Calculated properties

Formula, Symmetry, Case, Functional, Remark, Result, expt.
LaFeGe₃, #107, "biaxial ε_∥ = -0.75%, (001) plane", SevenNet-0 (machine-learned potential), -, lowest Γ-point phonon frequency excluding acoustic modes (imaginary reported as negative) 80.74 cm^-1, -
La₂Pb₂SO₃Cl₂, #6, -, SevenNet-0+D3(BJ) (machine-learned potential), -, atomic volume 22.9 Å3/atom, -
HfSn₃SSe₇, #156, "biaxial ε_∥ = -2.4%, (0001) plane", rVV10, without LO-TO splitting, maximum zone-center phonon frequency (no LO-TO splitting) 304 cm^-1, -
HfTiSi, #129, -, r²SCAN+rVV10, -, E_form -0.79 eV/atom, -
Sc2PtPd, Fm-3m, -, HSE06, -, lowest Γ-point phonon frequency excluding acoustic modes (imaginary reported as negative) 66.89 cm^-1, -
InGa₂P₂Sb, #44, -, B3LYP, -, theoretical band gap E_g 0.73 eV, -
Mg2TiO4, C2/m, on the lattice of Mg2HfO4, N12, -, average electronic part of the relative permittivity 4.252; n_∞ (orientational average) 2.062, "unstrained Mg2TiO4 (cubic, Fd-3m): refractive index 1.959 (at 589 nm)"
Al₆NP₅, #156, -, r²SCAN, -, E_form -0.70 eV/atom, -